DFT results

Calculations on Cs2As2P (space group Fmmm) with DFT-r2SCAN yield a formation energy of -0.58 eV per atom. With MACE-MPA-0 (machine-learned potential), we obtain for MgLa2FeSe3S3 (space group R3) a formation energy of -1.28 eV per atom. Calculations on an indium-on-palladium substitution (site 1 of 5) in MgPd14Sb (space group P4/mmm) (1 out of 28) with OFR2 yield a density of states within about 0.4 eV of the Fermi level of 1.042 states/eV per atom. With B1WC, we obtain for a tungsten-on-germanium substitution (site 1 of 2) in germanium(IV) selenide (space group Fdd2) (1 out of 12) (remark: doubtful) a theoretical widest gap near the Fermi level of 1.234 eV. In the lab, undoped GeSe2 (amorphous) shows an optical gap of 2.18 eV (298 K, Tauc gap). Calculations on Ta5Mn4Rh (1 1 0) (space group P4/mmm) (slab thickness = 8.5 Å) with DFT-HSE06 yield a density of states within about 0.2 eV of the Fermi level of 0.442 states/eV per atom. With r²SCAN+rVV10, we obtain for Ca3CuN2O (1 1 0) (space group P4/mmm) (slab thickness = 4.9 Å) a work function of 3.28 eV. With N12, we obtain for TiPo (10-10) (space group P63/mmc) (slab thickness = 9.7 Å) a work function of 3.54 eV. With DFT-r2SCAN, we obtain for a hafnium-on-yttrium substitution (12-fold site) in Y4O (space group Pm-3m) (1 out of 32) a substitution energy of 0.14 eV.